First-principles data

transition-state theory on optB88-vdW//r²SCAN+rVV10 gives Mo(CO)6 adsorbed on a full inhibitor layer of butanoic acid (bound by nPrCOOH → C4H7O2* + ½ H2; 5.6 per nm²), less one molecule per cell, on clean (100)-oriented TiN surface (1.78 nm² cell, gas at 10 Pa) (remark: not checked against measurements; with estimated vibrations) a log10 of the equilibrium fractional coverage by the intact molecule, ignoring reactions (250 °C) of -8.1. transition-state theory on rev-vdW-DF2//r²SCAN+rVV10 gives tetrakis(dimethylamido)hafnium adsorbed on a full inhibitor layer of (dimethylamino)trimethylsilane (bound by SiMe3(NMe2) + H* → SiC3H9* + C2H7N; 3.4 per nm²), less one molecule per cell, on silicon (100)-(2×1) surface in which every dimer carries one OH group and one hydrogen atom (OH always on the same side of the row) (1.18 nm² cell, gas at 10 Pa) (remark: not checked against measurements; with estimated vibrations) a log10 of the equilibrium fractional coverage by the intact molecule, ignoring reactions (250 °C) of -8.5. transition-state theory on optB88-vdW//r²SCAN+rVV10 gives (1,3-cyclohexadiene)(p-cymene)ruthenium adsorbed on amorphous MoO3 with an OH density of 4.1 nm⁻², as a model of native Mo oxide (1.46 nm² cell, gas at 10 Pa) (remark: not checked against measurements; one patch of a glass that a learned potential made) a log10 of the equilibrium fractional coverage by the intact molecule, ignoring reactions (250 °C) of 0.0. transition-state theory on optB88-vdW//r²SCAN+rVV10 gives HfCl4 adsorbed on a full inhibitor layer of butyl(dimethylamino)dimethylsilane (bound by SiMe2(nBu)(NMe2) + H* → SiC6H15* + C2H7N; 2.5 per nm²), less one molecule per cell, on a-HfO2 (6.7 OH/nm²) (1.19 nm² cell, gas at 10 Pa) (remark: not checked against measurements; one patch of a glass that a learned potential made; with estimated vibrations) a log10 of the equilibrium fractional coverage by the intact molecule, ignoring reactions (250 °C) of 0.0.